Calculated properties

Task: estimate the HSE06+BSE result for BaGeAs2O8 [C2/m] (+1.6% biaxial strain in the (001) plane, other dimensions held).
Answer: E$_{b}$ (lowest direct exciton) 0.764 eV, optical gap (lowest bright exciton) 4.137 eV, optical reflectance for 589 nm light 9.374 % and RI at 589 nm 1.883

Task: estimate the DFT (PBEsol) result for Cr1 Pd6 Rh1 [P4/mmm] (remark: doubtful).
Answer: Debye characteristic temperature from elastic data 356.9 K

Q: What does r2SCAN meta-GGA give for Mo6 Nb2 W1 [C2/m]?
A: The average DOS within approximately ±0.2 eV of the Fermi level is 0.474 states/eV per atom.

Task: estimate the DFT (PBEsol) result for O8 Ti1 Zr3 [P$\bar{4}$m2] (fixed HfZr$_{3}$O$_{8}$ cell).
Answer: frequency of the lowest Γ-point optical mode (negative values denote imaginary frequencies) -188.9 cm^-1, mean high-frequency relative permittivity 6.338, n$_{avg}$ (long-wavelength limit, mean over directions) 2.518 and Δn (n$_{e}$ − n$_{o}$) -0.266

Q: What does DD-r2SCANH give for C$_{3}$H$_{5}$NO$_{2}$ [P$\bar{1}$]?
A: The calculated band-gap energy is 9.35 eV.

Experiment gives unstrained In1 N1 Ti2 (Cr2AlC type, P63/mmc) a band gap of 0 eV (a metal, no gap).
Q: What does r2SCAN meta-GGA give for In1 N1 Ti2 [R3m] (ε$_{biax}$ = -1.5% in the (11$\bar{2}$0) plane)?
A: The calculated band-gap energy is 0.00 eV.

Task: estimate the DFT (PBEsol) result for Cr4 V3 [R$\bar{3}$].
Answer: average DOS within approximately ±0.4 eV of the Fermi level 0.857 states/eV per atom

Task: estimate the DFT (PBEsol) result for cadmium tin nitride [I$\bar{4}$2d].
Answer: calculated band-gap energy 0.00 eV